DFT results

According to r2SCAN, hcp nickel (No. 194) (600 K) has a percentage ratio of third-order to harmonic forces under classical thermal sampling of 25, a four-phonon share of heat-carrying phonon scattering in per cent of 29 and a percentage contribution of tunneling to thermal conductivity of 2.
According to r2SCAN, Si3As4 (P-43m) (at 300 K) has a percentage ratio of third-order to harmonic forces under classical thermal sampling of 16, a four-phonon share of heat-carrying phonon scattering in per cent of 5 and a percentage contribution of tunneling to thermal conductivity of 1.